First-principles data

[PBEsol] Ag2InSnSb2 (Cm) (remark: doubtful): mixing energy relative to AgInSb and AgSnSb in the Ima2 structure = -4.111 meV per atom